Compound, Symmetry, Method, Maximum absolute site-projected moment within Co spheres [Bohr magnetons]
LiCo2O4, P2/m, DFT-HSE06, 1.02